Calculated properties

Bi₂TiCrO₈ in I4̄, No. 82 / DFT-PBE (remark: doubtful) / density ρ 6.755 g/cm3 / average nearest-neighbor distance 1.872 Å / lattice constant a 5.220 Å / length of lattice vector c 11.65 Å / mean Cr-site bond distance (CN = 4) 1.670 Å
ordered In₀.₇₅Al₀.₂₅Sb₀.₂₅As₀.₇₅ in Pmm2, No. 25 / DFT-PBE / density ρ 5.023 g/cm3 / average nearest-neighbor distance 2.608 Å / lattice constant a 4.390 Å / b 8.728 Å / length of lattice vector c 6.194 Å / mean As-site bond distance (CN = 4) 2.657 Å